HoNiGe2 [#63] was studied in r2SCAN, where its small-sphere absorption in water over the 400–700 nm range equals 15 μm²/μm³ and its small-sphere absorption in water over the 700–1350 nm range equals 6.8 μm²/μm³.
Y4Si3 [#220] was studied in r2SCAN, where its small-sphere absorption in water over the 400–700 nm range equals 17 μm²/μm³ and its small-sphere absorption in water over the 700–1350 nm range equals 5.0 μm²/μm³.
Within r2SCAN, Ni2IrSn4 [#12] is found to have a small-sphere absorption in water over the 400–700 nm range of 13 μm²/μm³ and a small-sphere absorption in water over the 700–1350 nm range of 6.2 μm²/μm³.
calcium disilicide [#212] was studied in r2SCAN, where its small-sphere absorption in water over the 400–700 nm range equals 8.6 μm²/μm³ and its small-sphere absorption in water over the 700–1350 nm range equals 1.7 μm²/μm³.
Within r2SCAN, Sc2CoPt [#123] is found to have a small-sphere absorption in water over the 400–700 nm range of 16 μm²/μm³ and a small-sphere absorption in water over the 700–1350 nm range of 8.2 μm²/μm³.
AuCu3-type PrSn3 was studied in r2SCAN, where its small-sphere absorption in water over the 400–700 nm range equals 11 μm²/μm³ and its small-sphere absorption in water over the 700–1350 nm range equals 2.8 μm²/μm³.
Sc2Pd4In3 [#164] was studied in r2SCAN, where its small-sphere absorption in water over the 400–700 nm range equals 18 μm²/μm³ and its small-sphere absorption in water over the 700–1350 nm range equals 6.4 μm²/μm³.
ordered HfGa0.75Al0.25 [#25] was studied in r2SCAN, where its small-sphere absorption in water over the 400–700 nm range equals 16 μm²/μm³ and its small-sphere absorption in water over the 700–1350 nm range equals 6.8 μm²/μm³.
Within r2SCAN, CaRh4Si3 [P4/mmm] is found to have a small-sphere absorption in water over the 400–700 nm range of 19 μm²/μm³ and a small-sphere absorption in water over the 700–1350 nm range of 6.6 μm²/μm³.
Within r2SCAN, Y12Rh6In [#204] is found to have a small-sphere absorption in water over the 400–700 nm range of 16 μm²/μm³ and a small-sphere absorption in water over the 700–1350 nm range of 5.0 μm²/μm³.
Zr4SbAsP2 [#187] was studied in r2SCAN, where its small-sphere absorption in water over the 400–700 nm range equals 14 μm²/μm³ and its small-sphere absorption in water over the 700–1350 nm range equals 5.7 μm²/μm³.
Within r2SCAN+rVV10, AuBi2 [#164] is found to have a small-sphere absorption in water over the 400–700 nm range of 7.7 μm²/μm³ and a small-sphere absorption in water over the 700–1350 nm range of 1.5 μm²/μm³.
MgCu4As2 [#136] was studied in r2SCAN, where its small-sphere absorption in water over the 400–700 nm range equals 11 μm²/μm³ and its small-sphere absorption in water over the 700–1350 nm range equals 4.2 μm²/μm³.
Sr2MgAg2 [#12] was studied in r2SCAN, where its small-sphere absorption in water over the 400–700 nm range equals 41 μm²/μm³ and its small-sphere absorption in water over the 700–1350 nm range equals 4.4 μm²/μm³.
Within r2SCAN, TiRh5As [#123] is found to have a small-sphere absorption in water over the 400–700 nm range of 7.1 μm²/μm³ and a small-sphere absorption in water over the 700–1350 nm range of 4.4 μm²/μm³.
Ti3Ta3N [#227] was studied in r2SCAN, where its small-sphere absorption in water over the 400–700 nm range equals 12 μm²/μm³ and its small-sphere absorption in water over the 700–1350 nm range equals 4.1 μm²/μm³.